We ran rVV10 on Sb2AsS2 (space group C2/m) (remark: without LO-TO splitting) and found that its highest optical phonon frequency at Γ is 297 cm-1.

We ran rMGGAC on GeSi6C (space group P-42m) and found that its electronic DOS in a window of about ±0.2 eV centered on the Fermi energy is 0.012 states/eV per atom.

We ran MACE-MPA-0 (machine-learned potential) on intermetallic Nb3RuMo4 (space group P4/mmm) and found that its bulk elastic modulus is 268 GPa.

We ran LDA on intermetallic ZrSc2Al9 (space group P-3m1) and found that its atomic volume is 16.4 A^3/atom.